{"formula": "Au2BaGa", "sg": "R-3m, #166", "xc": "SCAN", "cell volume per atom [Å3/atom]": 25.1}
{"formula": "ZrTi5O2", "sg": "Imm2", "xc": "HSE06", "remark": "doubtful: the cell and its end members may not have kept one structure", "alloy formation enthalpy from the R-3c parent compounds Zr3O and Ti3O [meV atom⁻¹]": -0.036}
{"formula": "double perovskite Sr2AlTaO6", "sg": "Fm-3m", "xc": "PBEsol", "bulk modulus B [GPa]": 184}
{"formula": "Al4As3BSb2", "sg": "Cm, #8", "xc": "r2SCAN", "lowest zone-centre optic mode frequency (negative when imaginary) [cm⁻¹]": 72.82}
{"formula": "As3Ga3InN", "sg": "Pm, #6", "case": "(010)-plane biaxial strain: +3%, cell clamped out of plane", "xc": "SevenNet-0 (machine-learned potential)", "lowest zone-centre optic mode frequency (negative when imaginary) [cm⁻¹]": -58.77}
{"formula": "AgAu2In2Ni", "sg": "C2, #5", "case": "biaxial ε_∥ = +1%, (010) plane", "xc": "PBEsol", "density of electronic states g(E) within roughly 0.2 eV on either side of the Fermi level [states/eV per atom]": 0.446, "energy difference ΔE with respect to the unstrained lattice [meV atom⁻¹]": 1.424, "mean in-plane stress σ_∥ (positive = tensile) [GPa]": 1.269}
{"formula": "AlHg2KS4", "sg": "I222, #23", "case": "pressure: 1.5 GPa", "xc": "RS-DDH", "calculated E_g (direct) [eV]": 3.062}
{"formula": "As2BaCrNi", "sg": "I-4m2, #119", "xc": "PET-OMat-S (machine-learned potential)", "formation energy per atom [eV per atom]": -0.61}
{"formula": "AgGaGeO4", "sg": "I-4", "xc": "AFQMC", "atomisation energy per atom [eV per atom]": 4.548}
{"formula": "Ga5InSe6", "sg": "Cm, #8", "xc": "LDA", "cell volume per atom [Å3/atom]": 24.3}
{"formula": "PtS5SeSn2", "sg": "P3m1, #156", "xc": "HSE06", "calculated E_gap [eV]": 1.39}
{"formula": "BC8 Si", "case": "ε_[001] = -1.5%, uniaxial", "xc": "r2SCANh", "energy difference ΔE with respect to the unstrained lattice [meV atom⁻¹]": 2.410, "applied uniaxial stress (σ > 0 for tension) [GPa]": -2.807}
{"formula": "Ca2Co2Ge2C", "sg": "C2/m", "xc": "HSE12s", "cell volume per atom [Å3/atom]": 16.7}
{"formula": "MgGa2S3Se", "sg": "P1", "case": "on the lattice of CdGa2S3Se", "xc": "PBEsol", "calculated E_gap [eV]": 2.39}
{"formula": "InB3As2Sb2", "sg": "P-4m2", "case": "on the lattice of InB3P2Sb2", "xc": "PBEsol", "remark": "without LO-TO splitting", "maximum zone-center phonon frequency (no LO-TO splitting) [cm⁻¹]": 653}
{"formula": "ClN2Sr2", "sg": "C2/c, #15", "case": "(001)-plane biaxial strain: -3%, cell clamped out of plane", "xc": "PBEsol", "remark": "without LO-TO splitting", "maximum zone-center phonon frequency (no LO-TO splitting) [cm⁻¹]": 1318}